compound & symmetry & case & theory & net magnetic moment [μB per atom] \\
\hline
Fe2InB2 & Cmmm & on the lattice of Fe2AlB2 & GGA-PBEsol & 0.29 \\
VAg & P4/nmm & on the lattice of TiAg & PBEsol+SOC & 0.47 \\